Relaxed structures from a DFT study of Ga on In's site beside a vacancy of Se in free-standing monolayer InSe

They can include metastable forms and reference structures, such as a clean host or a free molecule. Learned potentials proposed many of the starting structures, and made any amorphous part.

A slab (GaIn71Se71, charge -2), relaxed in HSE06:
143
Lattice="24.2335 0 0 -12.1167 20.9868 0 0 0 21" pbc="T T F"
Se -10.086 19.793 7.731
Se 0.109 2.24 7.83
Se 4.069 2.355 7.757
Se 1.998 5.869 7.825
Se 8.038 16.292 7.817
Se 12.118 16.296 7.807
Se -6.061 19.832 7.847
Se 10.046 19.793 7.757
Se 12.15 2.347 7.928
Se 20.28 2.336 7.925
Se 8.093 2.354 7.895
Se 6.059 5.841 7.877
Se 10.122 5.828 7.904
Se 14.181 5.819 7.939
Se -0.015 9.32 7.919
Se 4.028 9.343 7.875
Se 8.085 9.321 7.873
Se 12.143 9.307 7.9
Se 16.19 9.296 7.934
Se -6.052 12.802 7.915
Se -2.033 12.825 7.908
Se 1.997 12.832 7.886
Se 6.038 12.818 7.852
Se 10.098 12.803 7.855
Se 14.155 12.796 7.879
Se -8.079 16.302 7.858
Se -4.049 16.329 7.882
Se -0.018 16.337 7.893
Se 4.013 16.327 7.873
Se -2.025 19.84 7.894
Se 2.015 19.84 7.902
Se 6.047 19.824 7.872
Se 16.22 2.347 7.957
Se -1.979 5.748 8.019
Se 18.238 5.808 7.97
Se -4.016 9.284 7.952
In 3.977 0.041 9.02
In 10.082 17.501 9.021
In 8.047 0.014 9.128
In 6.005 3.484 9.11
In 3.992 6.979 9.106
In 8.073 6.986 9.132
In 2.003 10.489 9.144
In 6.05 10.49 9.115
In 10.106 10.482 9.124
In -8.076 13.995 9.139
In -0.015 14.001 9.146
In 4.028 13.992 9.12
In 8.067 13.983 9.091
In 12.122 13.993 9.092
In -10.115 17.536 9.054
In -6.085 17.512 9.109
In -2.041 17.506 9.14
In 2.008 17.502 9.139
In 6.058 17.494 9.104
In 8.117 20.976 9.124
In 12.112 0.006 9.161
In 2.058 3.508 9.183
In 10.105 3.496 9.164
In 14.188 3.486 9.195
In 18.297 3.464 9.223
In 0.034 6.97 9.217
In 12.145 6.979 9.165
In 16.22 6.962 9.201
In -6.022 10.47 9.186
In -2.012 10.488 9.183
In 14.164 10.477 9.154
In -4.046 14.004 9.153
In 12.109 20.888 9.161
In 4.06 20.982 9.163
In -1.834 3.358 9.291
In -3.964 6.949 9.265
In 3.841 0.119 11.823
Ga 23.887 0.148 11.845
In 10.069 17.448 11.815
In 7.982 0.034 11.926
In 20.239 0.009 11.932
In 5.905 3.505 11.913
In 4.01 7.019 11.905
In 8.07 6.987 11.928
In 2.003 10.506 11.943
In 6.057 10.505 11.911
In 10.107 10.485 11.922
In -0.022 14.019 11.945
In 4.029 14.003 11.919
In 8.066 13.981 11.888
In 12.123 13.997 11.889
In -8.109 14.052 11.938
In -2.067 17.525 11.939
In 2.002 17.511 11.938
In 6.06 17.496 11.905
In -6.138 17.558 11.906
In 14.021 17.648 11.853
In 12.088 0.011 11.96
In 16.18 0 11.961
In -1.172 2.78 11.993
In 10.07 3.495 11.962
In 14.203 3.481 11.994
In 18.412 3.451 12.027
In 1.611 3.615 12.036
In -0.027 6.982 12.027
In 12.144 6.977 11.964
In 16.235 6.956 11.999
In -6.028 10.492 11.985
In -2.023 10.515 11.983
In 14.164 10.484 11.952
In -4.069 14.037 11.951
In -3.89 6.913 12.067
Se -10.406 20.041 12.972
Se 3.839 2.405 13.123
Se 10.098 12.829 13.145
Se 8.065 16.293 13.137
Se 12.094 16.329 13.111
Se -8.181 16.42 13.13
Se 10.116 19.715 13.083
Se -6.224 19.906 13.109
Se 12.119 2.342 13.208
Se 16.253 2.326 13.209
Se 20.47 2.289 13.187
Se 7.997 2.365 13.164
Se -1.925 5.681 13.2
Se 6.04 5.845 13.158
Se 10.097 5.837 13.201
Se 14.165 5.825 13.23
Se -4.021 9.336 13.244
Se 8.079 9.333 13.168
Se 12.126 9.327 13.192
Se 16.173 9.319 13.222
Se 0 9.383 13.226
Se 4.053 9.368 13.171
Se 6.054 12.834 13.165
Se 14.126 12.833 13.178
Se -6.09 12.868 13.194
Se -2.047 12.88 13.207
Se 2.009 12.86 13.183
Se 4.029 16.335 13.167
Se -4.11 16.387 13.178
Se -0.034 16.361 13.187
Se 2.004 19.835 13.2
Se 6.075 19.802 13.182
Se -2.09 19.859 13.184
Se 18.238 5.799 13.265
Se 2.068 5.962 13.269

A slab (GaIn71Se71, charge +2), relaxed in rev-vdW-DF2:
143
Lattice="24.2958 0 0 -12.1479 21.0408 0 0 0 21" pbc="T T F"
Se 0 2.277 7.817
Se 4.105 2.329 7.752
Se 8.113 2.335 7.835
Se 12.148 2.334 7.844
Se 16.183 2.335 7.836
Se 20.191 2.329 7.751
Se 10.127 5.841 7.849
Se 14.169 5.841 7.849
Se -2.031 5.899 7.779
Se 2.031 5.899 7.777
Se 6.086 5.851 7.837
Se 18.21 5.851 7.837
Se 8.1 9.346 7.844
Se 12.148 9.341 7.848
Se 16.196 9.346 7.844
Se -4.053 9.359 7.839
Se 0 9.372 7.824
Se 4.053 9.359 7.839
Se -6.07 12.849 7.835
Se 6.07 12.849 7.835
Se 10.118 12.837 7.83
Se 14.178 12.838 7.831
Se -2.024 12.86 7.832
Se 2.024 12.86 7.832
Se -8.079 16.335 7.794
Se 8.079 16.336 7.794
Se 12.148 16.322 7.777
Se -4.04 16.356 7.823
Se 0 16.362 7.83
Se 4.04 16.356 7.822
Se -10.107 19.834 7.772
Se 10.107 19.836 7.775
Se -6.049 19.855 7.79
Se -2.018 19.869 7.833
Se 2.018 19.869 7.833
Se 6.049 19.855 7.789
In 2.065 3.524 8.899
In 22.23 3.523 8.901
In 10.116 17.471 9.05
In 14.18 17.471 9.049
In 12.149 20.944 9.02
In -8.07 21.02 9.032
In 8.068 21.022 9.032
In 6.108 3.516 9.108
In 10.136 3.508 9.139
In 14.16 3.508 9.139
In 18.188 3.516 9.108
In 0 7.047 9.089
In 4.077 7.034 9.115
In 8.118 7.02 9.14
In 12.148 7.012 9.147
In 16.177 7.02 9.141
In 20.218 7.035 9.115
In -2.03 10.537 9.126
In 2.029 10.537 9.126
In 6.086 10.523 9.136
In 10.127 10.508 9.138
In 14.169 10.508 9.138
In 18.21 10.523 9.136
In -4.048 14.025 9.126
In 0 14.03 9.126
In 4.048 14.025 9.125
In 8.097 14.008 9.119
In 12.148 13.992 9.109
In 16.199 14.008 9.119
In -6.066 17.516 9.096
In -2.021 17.528 9.122
In 2.021 17.528 9.122
In 6.065 17.516 9.096
In -4.038 21.03 9.115
In 0 21.037 9.134
In 4.039 21.03 9.115
In 2.408 3.739 11.695
In 21.888 3.737 11.697
Ga 12.149 20.497 11.653
In 4.043 0.006 11.83
In 20.251 0.006 11.83
In 6.125 3.521 11.926
In 10.135 3.507 11.948
In 14.16 3.507 11.948
In 18.171 3.522 11.926
In 0 7.041 11.894
In 8.12 7.022 11.95
In 16.176 7.022 11.95
In 4.095 7.057 11.933
In 20.201 7.057 11.933
In -2.025 10.538 11.933
In 2.024 10.538 11.933
In 6.091 10.531 11.945
In 10.126 10.511 11.948
In 14.169 10.511 11.948
In 18.205 10.531 11.945
In -4.052 14.032 11.934
In 0 14.035 11.935
In 4.052 14.032 11.933
In 8.104 14.02 11.93
In 12.147 13.988 11.92
In 16.192 14.019 11.93
In 10.134 17.446 11.861
In 14.163 17.444 11.86
In -6.077 17.532 11.904
In -2.025 17.532 11.931
In 2.026 17.532 11.93
In 6.077 17.531 11.904
In -4.06 21.028 11.924
In 0 21.036 11.943
In 4.061 21.028 11.924
In 12.148 7.012 11.957
Se -10.258 19.932 13.049
Se 10.257 19.934 13.048
Se 4.014 2.325 13.191
Se 8.089 2.324 13.229
Se 12.148 2.328 13.244
Se 16.206 2.324 13.229
Se 20.281 2.324 13.193
Se -2.011 5.828 13.208
Se 2.011 5.829 13.209
Se 6.073 5.84 13.232
Se 10.122 5.837 13.248
Se 14.173 5.837 13.249
Se 18.222 5.84 13.232
Se 0 9.338 13.217
Se 12.148 9.349 13.246
Se -4.046 9.358 13.235
Se 4.046 9.359 13.234
Se 8.098 9.35 13.246
Se 16.198 9.35 13.246
Se -6.079 12.869 13.231
Se -2.026 12.863 13.23
Se 2.026 12.863 13.23
Se 6.079 12.87 13.231
Se 10.123 12.857 13.229
Se 14.172 12.858 13.229
Se -8.116 16.388 13.208
Se -4.067 16.378 13.216
Se 0 16.37 13.227
Se 4.067 16.378 13.216
Se 8.117 16.388 13.207
Se 12.148 16.352 13.202
Se -6.14 19.885 13.187
Se -2.041 19.871 13.224
Se 2.042 19.871 13.224
Se 6.14 19.884 13.187

A slab (GaIn71Se71, charge +1, net moment 1 μB), relaxed in rev-vdW-DF2:
143
Lattice="24.2958 0 0 -12.1479 21.0408 0 0 0 21" pbc="T T F"
Se 0 2.287 7.726
Se 4.069 2.335 7.81
Se 20.226 2.336 7.809
Se -2.013 5.887 7.839
Se 2.013 5.887 7.839
Se 0 9.387 7.837
Se -8.08 16.335 7.82
Se 8.08 16.335 7.82
Se 12.148 16.312 7.794
Se -10.109 19.831 7.792
Se 10.109 19.832 7.793
Se -6.051 19.858 7.805
Se 6.05 19.858 7.804
Se 8.096 2.341 7.872
Se 12.148 2.343 7.889
Se 16.2 2.341 7.872
Se 6.075 5.846 7.856
Se 10.122 5.836 7.886
Se 14.173 5.836 7.886
Se 18.22 5.847 7.856
Se 8.093 9.339 7.875
Se 12.148 9.333 7.88
Se 16.202 9.339 7.876
Se -4.045 9.36 7.863
Se 4.045 9.36 7.863
Se -6.068 12.848 7.864
Se 6.068 12.848 7.864
Se 10.116 12.83 7.858
Se 14.18 12.83 7.858
Se -2.024 12.872 7.861
Se 2.024 12.872 7.861
Se -4.042 16.364 7.852
Se 0 16.374 7.86
Se 4.042 16.364 7.851
Se -2.021 19.879 7.865
Se 2.021 19.879 7.865
In -2.007 3.501 8.996
In 2.007 3.501 8.996
In 12.149 21.012 8.994
In 6.076 3.515 9.147
In 18.22 3.515 9.147
In 4.062 7.026 9.142
In 20.234 7.026 9.142
In 0 7.074 9.144
In 8.096 14.009 9.144
In 12.148 13.99 9.131
In 16.2 14.009 9.144
In -6.071 17.53 9.12
In 6.071 17.53 9.119
In 10.123 17.478 9.069
In 14.173 17.477 9.068
In -8.076 21.018 9.062
In -4.052 21.036 9.145
In 4.053 21.035 9.145
In 8.075 21.019 9.062
In 12.148 0 9.167
In 10.12 3.503 9.18
In 14.175 3.503 9.179
In 8.098 7.007 9.168
In 12.148 7.001 9.179
In 16.198 7.007 9.168
In -6.073 10.516 9.163
In -2.023 10.539 9.15
In 2.023 10.539 9.15
In 6.073 10.516 9.163
In 10.121 10.499 9.165
In 14.174 10.499 9.165
In -4.05 14.032 9.151
In 0 14.04 9.153
In 4.05 14.032 9.151
In -2.024 17.539 9.151
In 2.024 17.539 9.151
Ga 12.148 20.649 11.647
In -1.722 3.492 11.846
In 1.721 3.492 11.846
In 4.011 0.026 11.855
In 20.284 0.027 11.854
In -4.039 7.002 11.948
In 4.039 7.002 11.948
In 0 7.085 11.947
In 12.148 13.986 11.94
In 10.147 17.466 11.875
In 14.149 17.465 11.874
In -6.092 17.555 11.928
In 6.092 17.555 11.927
In 8.062 0.004 11.954
In 12.148 0.004 11.974
In 16.234 0.004 11.954
In 5.983 3.513 11.955
In 10.096 3.498 11.989
In 14.2 3.498 11.989
In 18.313 3.513 11.955
In 8.087 6.999 11.977
In 12.148 6.996 11.987
In 16.209 6.999 11.977
In -6.068 10.514 11.972
In -2.025 10.546 11.959
In 2.025 10.546 11.958
In 6.068 10.514 11.972
In 10.119 10.498 11.972
In 14.177 10.498 11.972
In -4.057 14.046 11.957
In 0 14.048 11.961
In 4.057 14.046 11.957
In 8.103 14.022 11.953
In 16.193 14.022 11.953
In -2.031 17.549 11.958
In 2.032 17.549 11.958
Se -10.285 19.94 13.038
Se 10.285 19.941 13.038
Se 3.822 2.358 13.118
Se 20.473 2.358 13.119
Se 8.019 2.339 13.242
Se 16.277 2.339 13.242
Se -1.975 5.795 13.181
Se 1.975 5.795 13.18
Se -4.029 9.337 13.247
Se 4.029 9.337 13.247
Se -6.077 12.866 13.249
Se -2.031 12.882 13.249
Se 2.031 12.882 13.249
Se 6.077 12.866 13.249
Se 10.122 12.85 13.247
Se 14.174 12.85 13.247
Se 12.148 16.346 13.217
Se -8.126 16.394 13.22
Se -4.077 16.394 13.236
Se 0 16.388 13.249
Se 4.077 16.394 13.236
Se 8.126 16.394 13.22
Se -6.162 19.901 13.214
Se -2.052 19.888 13.247
Se 2.052 19.888 13.247
Se 6.162 19.901 13.213
Se 12.148 2.339 13.264
Se 6.039 5.832 13.258
Se 10.11 5.836 13.274
Se 14.186 5.836 13.274
Se 18.257 5.832 13.258
Se 8.087 9.339 13.264
Se 12.148 9.341 13.267
Se 16.209 9.339 13.264
Se 0 9.388 13.263

A slab (GaIn71Se71), relaxed in rev-vdW-DF2:
143
Lattice="24.2958 0 0 -12.1479 21.0408 0 0 0 21" pbc="T T F"
Se 0 2.349 7.715
Se 4.032 2.358 7.799
Se 20.264 2.358 7.799
Se -2.009 5.862 7.814
Se 2.01 5.862 7.815
Se 0.001 9.385 7.843
Se -8.09 16.349 7.847
Se 8.09 16.348 7.849
Se 12.148 16.327 7.825
Se -10.121 19.859 7.83
Se -6.06 19.868 7.822
Se 6.06 19.868 7.823
Se 10.121 19.859 7.831
Se 8.086 2.349 7.891
Se 12.148 2.349 7.903
Se 16.209 2.349 7.891
Se 6.069 5.848 7.87
Se 10.12 5.843 7.905
Se 14.175 5.843 7.904
Se 18.227 5.848 7.867
Se 8.094 9.343 7.898
Se 12.147 9.339 7.906
Se 16.201 9.343 7.896
Se -4.046 9.36 7.874
Se 4.047 9.361 7.877
Se 10.118 12.838 7.889
Se 14.177 12.838 7.888
Se -6.073 12.854 7.885
Se -2.025 12.877 7.873
Se 2.026 12.876 7.874
Se 6.073 12.854 7.888
Se -4.047 16.371 7.869
Se 0 16.378 7.876
Se 4.047 16.37 7.871
Se -2.023 19.884 7.876
Se 2.023 19.884 7.877
In 0 0.077 9.008
In 4.065 0.028 9.071
In 20.231 0.028 9.071
In -1.992 3.515 9.134
In 1.992 3.515 9.135
In 6.026 3.504 9.146
In 18.27 3.504 9.145
In -4.019 7.003 9.134
In 0 7.035 9.12
In 4.019 7.003 9.137
In -6.078 17.546 9.136
In 6.078 17.546 9.138
In 10.129 17.514 9.099
In 14.167 17.514 9.098
In 8.088 0.001 9.154
In 12.148 0.005 9.176
In 16.208 0 9.155
In 10.112 3.504 9.191
In 14.184 3.504 9.191
In 8.082 7.002 9.184
In 12.148 7.001 9.197
In 16.213 7.002 9.181
In -6.065 10.514 9.178
In -2.017 10.532 9.154
In 2.017 10.532 9.156
In 6.065 10.514 9.181
In 10.118 10.503 9.19
In 14.178 10.503 9.188
In -8.096 14.023 9.167
In -4.049 14.035 9.165
In 0 14.04 9.165
In 4.049 14.035 9.168
In 8.096 14.023 9.169
In 12.148 14.008 9.159
In -2.026 17.545 9.162
In 2.026 17.545 9.164
Ga 12.148 20.811 11.674
In 4.006 0.051 11.867
In 20.291 0.051 11.868
In -1.548 3.364 11.949
In 1.548 3.364 11.95
In -3.988 6.96 11.94
In 0 7.039 11.929
In 3.988 6.96 11.943
In 10.155 17.507 11.902
In 14.141 17.507 11.901
In -6.095 17.563 11.943
In 6.095 17.563 11.945
In 8.055 0.008 11.962
In 12.148 0.007 11.982
In 16.241 0.008 11.963
In 5.92 3.499 11.958
In 10.084 3.497 11.999
In 14.212 3.497 11.999
In 18.376 3.499 11.956
In 8.067 6.989 11.991
In 12.148 6.993 12.004
In 16.229 6.989 11.989
In -6.055 10.504 11.984
In -2.019 10.531 11.961
In 2.018 10.531 11.963
In 6.055 10.504 11.988
In 10.114 10.499 11.997
In 14.182 10.499 11.995
In -8.102 14.034 11.976
In -4.054 14.044 11.971
In 0 14.043 11.973
In 4.053 14.044 11.974
In 8.103 14.034 11.978
In 12.148 14.003 11.968
In -2.033 17.553 11.969
In 2.033 17.553 11.97
Se -10.295 19.973 13.045
Se 10.295 19.974 13.045
Se 7.998 2.346 13.236
Se 16.298 2.347 13.235
Se 3.795 2.351 13.163
Se 20.501 2.351 13.162
Se -1.958 5.757 13.186
Se 1.957 5.757 13.187
Se -4.02 9.315 13.239
Se 4.019 9.315 13.242
Se -8.13 16.406 13.237
Se -4.076 16.394 13.246
Se 4.076 16.395 13.248
Se 8.13 16.406 13.239
Se 12.148 16.362 13.242
Se -6.162 19.905 13.224
Se 6.162 19.906 13.225
Se 12.148 2.343 13.269
Se 6.018 5.825 13.257
Se 10.104 5.836 13.285
Se 14.193 5.837 13.283
Se 18.278 5.825 13.255
Se 8.081 9.335 13.278
Se 12.149 9.341 13.284
Se 16.216 9.335 13.276
Se -0.001 9.361 13.252
Se -6.075 12.863 13.259
Se -2.029 12.873 13.257
Se 2.028 12.873 13.258
Se 6.075 12.864 13.262
Se 10.122 12.855 13.268
Se 14.175 12.855 13.267
Se 0 16.388 13.257
Se -2.053 19.893 13.255
Se 2.052 19.893 13.255

A slab (GaIn71Se71, charge -1, net moment 1 μB), relaxed in rev-vdW-DF2:
143
Lattice="24.2958 0 0 -12.1479 21.0408 0 0 0 21" pbc="T T F"
Se 0.039 2.288 7.711
Se 4.07 2.349 7.774
Se 2.018 5.872 7.81
Se 8.078 16.348 7.84
Se 12.147 16.345 7.824
Se -10.135 19.868 7.8
Se -6.07 19.869 7.829
Se 6.054 19.863 7.843
Se 10.099 19.862 7.81
Se 8.105 2.349 7.881
Se 12.165 2.344 7.905
Se 16.23 2.34 7.913
Se 20.293 2.333 7.859
Se -1.991 5.796 7.9
Se 10.141 5.842 7.892
Se 14.199 5.835 7.911
Se 18.254 5.827 7.903
Se 6.083 5.853 7.856
Se -4.037 9.321 7.908
Se 8.107 9.349 7.875
Se 12.165 9.339 7.896
Se 16.217 9.331 7.91
Se -0.006 9.356 7.865
Se 4.048 9.362 7.865
Se -6.074 12.84 7.902
Se 10.126 12.847 7.872
Se 14.183 12.841 7.886
Se -2.035 12.86 7.882
Se 2.013 12.863 7.873
Se 6.068 12.856 7.864
Se -8.104 16.352 7.862
Se -4.059 16.365 7.874
Se -0.014 16.371 7.879
Se 4.033 16.364 7.87
Se -2.031 19.88 7.88
Se 2.015 19.878 7.883
In 4.027 0.021 9.07
In 2 3.488 9.094
In 6.036 3.502 9.132
In 4.027 7 9.127
In 8.095 14.027 9.148
In 12.152 14.033 9.148
In -6.092 17.549 9.143
In 6.072 17.538 9.14
In 10.12 17.542 9.093
In -10.141 17.562 9.109
In 8.099 21.034 9.126
In 8.073 0.002 9.152
In 12.141 -0.001 9.178
In 24.279 0.018 9.154
In -1.905 3.416 9.203
In 10.125 3.503 9.183
In 14.203 3.495 9.199
In 18.301 3.48 9.185
In -3.993 6.965 9.196
In 0.017 7.006 9.165
In 8.098 7.007 9.161
In 12.167 7.001 9.188
In 16.239 6.988 9.197
In -6.05 10.5 9.196
In -2.016 10.516 9.173
In 2.014 10.516 9.156
In 6.072 10.518 9.155
In 10.131 10.514 9.168
In 14.191 10.509 9.185
In -8.098 14.032 9.175
In -4.054 14.032 9.173
In -0.01 14.03 9.165
In 4.043 14.026 9.155
In -2.041 17.541 9.165
In 2.015 17.538 9.164
In 4.059 21.029 9.169
In 20.265 0.003 11.932
In 3.921 0.077 11.871
Ga 24.061 0.238 11.869
In 5.949 3.515 11.942
In 4.03 7.008 11.933
In 6.077 17.543 11.949
In 10.127 17.54 11.895
In -6.13 17.582 11.949
In 14.081 17.654 11.914
In 8.023 0.016 11.96
In 12.125 0.003 11.984
In -1.394 3.087 11.998
In 1.655 3.516 11.951
In 10.097 3.5 11.99
In 14.224 3.49 12.006
In 18.403 3.469 11.995
In -3.933 6.896 12.004
In 0.004 7.003 11.976
In 8.094 7.005 11.967
In 12.169 6.998 11.994
In 16.257 6.978 12.004
In -6.041 10.494 12.003
In -2.022 10.521 11.979
In 2.012 10.517 11.963
In 6.072 10.524 11.96
In 10.132 10.516 11.973
In 14.196 10.511 11.991
In -4.068 14.049 11.979
In -0.016 14.036 11.972
In 4.043 14.031 11.961
In 8.098 14.036 11.955
In 12.154 14.041 11.955
In -8.118 14.07 11.983
In 2.012 17.544 11.971
In -2.059 17.552 11.971
In 4.067 21.034 11.976
Se -10.401 20.097 13.028
Se 10.197 19.895 13.122
Se 20.491 2.314 13.205
Se 3.846 2.396 13.163
Se 8.018 2.358 13.232
Se -1.909 5.633 13.183
Se 6.056 5.849 13.236
Se 4.049 9.355 13.236
Se 2.016 12.866 13.25
Se 6.074 12.866 13.247
Se 10.126 12.866 13.243
Se -8.178 16.447 13.221
Se -4.102 16.402 13.249
Se 4.046 16.373 13.243
Se 8.107 16.378 13.227
Se 12.132 16.385 13.226
Se -6.203 19.932 13.209
Se 12.15 2.342 13.269
Se 16.29 2.332 13.252
Se 10.122 5.845 13.269
Se 14.202 5.835 13.285
Se 18.284 5.807 13.289
Se 2.038 5.87 13.253
Se -4.01 9.293 13.261
Se 12.157 9.347 13.269
Se 16.218 9.332 13.282
Se -0.003 9.358 13.265
Se 8.098 9.35 13.251
Se -6.089 12.869 13.261
Se -2.043 12.873 13.263
Se 14.168 12.863 13.262
Se -0.025 16.382 13.255
Se -2.081 19.895 13.252
Se 2.016 19.88 13.261
Se 6.097 19.867 13.251

A slab (GaIn71Se71, charge -2), relaxed in rev-vdW-DF2:
143
Lattice="24.2958 0 0 -12.1479 21.0408 0 0 0 21" pbc="T T F"
Se 4.089 2.351 7.698
Se -10.116 19.846 7.69
Se 10.081 19.854 7.734
Se 0.105 2.246 7.796
Se 8.119 2.352 7.85
Se 2.01 5.874 7.774
Se 6.081 5.852 7.829
Se 8.111 9.345 7.835
Se 4.045 9.363 7.835
Se 10.128 12.839 7.824
Se 14.191 12.831 7.847
Se 2.006 12.859 7.85
Se 6.06 12.851 7.818
Se -8.101 16.34 7.826
Se 8.067 16.337 7.794
Se 12.149 16.343 7.78
Se -4.058 16.362 7.845
Se 4.026 16.363 7.841
Se -6.072 19.872 7.803
Se 6.062 19.869 7.837
Se 12.181 2.344 7.886
Se 16.255 2.343 7.912
Se 20.329 2.332 7.888
Se 10.151 5.839 7.862
Se 14.215 5.83 7.897
Se 18.279 5.816 7.918
Se -4.027 9.3 7.909
Se -0.009 9.338 7.873
Se 12.176 9.331 7.863
Se 16.23 9.319 7.895
Se -6.068 12.828 7.88
Se -2.036 12.852 7.867
Se -0.017 16.37 7.856
Se -2.029 19.881 7.854
Se 2.018 19.88 7.864
Se -1.977 5.764 7.952
In 3.987 0.037 9.003
In 10.113 17.559 9.033
In 8.067 0.007 9.12
In 6.02 3.485 9.091
In 4.005 6.988 9.092
In 8.096 7.001 9.124
In 2.013 10.509 9.138
In 6.071 10.514 9.113
In 10.135 10.51 9.125
In -8.096 14.029 9.142
In -0.013 14.028 9.144
In 4.042 14.022 9.122
In 8.093 14.02 9.098
In 12.155 14.035 9.098
In -2.046 17.543 9.138
In 2.014 17.538 9.139
In 6.074 17.534 9.109
In -10.139 17.592 9.055
In -6.099 17.552 9.106
In 8.136 21.019 9.125
In 12.141 -0.002 9.156
In 2.075 3.504 9.185
In 10.131 3.5 9.156
In 14.22 3.489 9.187
In 18.335 3.466 9.207
In -3.97 6.951 9.235
In 0.044 6.978 9.191
In 12.175 6.995 9.16
In 16.259 6.977 9.19
In -6.037 10.491 9.183
In -2.013 10.507 9.17
In 14.2 10.504 9.154
In -4.054 14.033 9.15
In 4.067 21.027 9.158
In 12.148 20.954 9.204
In -1.839 3.371 9.268
In 3.857 0.113 11.816
In 10.098 17.515 11.836
In 8.003 0.027 11.926
Ga 23.935 0.245 11.92
In 5.928 3.509 11.904
In 4.03 7.032 11.899
In 8.096 7.003 11.929
In 2.012 10.52 11.946
In 6.078 10.532 11.916
In 10.136 10.513 11.93
In 4.039 14.029 11.929
In 8.089 14.019 11.902
In 12.156 14.04 11.903
In -8.126 14.083 11.949
In 2.004 17.545 11.946
In 6.072 17.534 11.918
In -6.152 17.596 11.911
In -2.073 17.56 11.945
In 14.059 17.703 11.864
In 8.127 21.033 11.942
In 12.114 0.003 11.963
In -1.268 2.934 12.037
In 10.096 3.499 11.963
In 14.231 3.484 11.993
In 18.431 3.453 12.018
In -3.905 6.898 12.044
In 0.001 6.99 12.01
In 12.176 6.993 11.966
In 16.272 6.971 11.996
In -6.038 10.502 11.991
In -2.027 10.53 11.976
In 14.202 10.51 11.959
In -0.023 14.042 11.951
In -4.077 14.062 11.956
In 4.062 21.031 11.964
In 1.61 3.6 12.06
Se -10.429 20.107 13.017
Se -6.24 19.952 13.146
Se 12.148 2.342 13.247
Se 16.284 2.325 13.248
Se 20.49 2.292 13.23
Se 3.863 2.404 13.159
Se 8.019 2.366 13.199
Se -1.91 5.638 13.209
Se 10.126 5.847 13.238
Se 6.062 5.854 13.191
Se 12.159 9.347 13.234
Se 4.07 9.384 13.206
Se 8.104 9.353 13.209
Se -6.1 12.884 13.236
Se -2.052 12.894 13.246
Se 2.013 12.877 13.224
Se 6.072 12.864 13.212
Se 10.127 12.862 13.192
Se 14.163 12.863 13.224
Se 8.089 16.339 13.185
Se -4.12 16.418 13.219
Se -0.037 16.39 13.229
Se 4.036 16.368 13.213
Se 12.126 16.379 13.161
Se -8.2 16.459 13.174
Se 6.076 19.848 13.231
Se 10.128 19.783 13.154
Se -2.098 19.901 13.223
Se 2.001 19.877 13.242
Se 14.202 5.834 13.266
Se 18.283 5.805 13.297
Se 2.085 5.981 13.31
Se -4.019 9.32 13.269
Se 16.216 9.335 13.262
Se -0.004 9.384 13.257
